Simulation summary

According to LAK on r²SCAN geometries, the P63mc phase of ZnO incorporating 2.6×10²¹ Tl atoms per cm³ in place of 6.25% of its Zn atoms (periodic array of neutral dopants, at the undoped r2SCAN lattice, no spin-orbit coupling) (remark: not checked against measurements) has a mean energy of the Tl s level in the conduction band (above the valence band edge) of 1.94 eV, a bottom of the Tl s level in the conduction band (above the valence band edge) of 1.25 eV, a top of the Tl s level in the conduction band (above the valence band edge) of 2.21 eV, a filling of the Tl s level in the conduction band of 38 % and a share on Tl of the Tl s level in the conduction band of 33 %.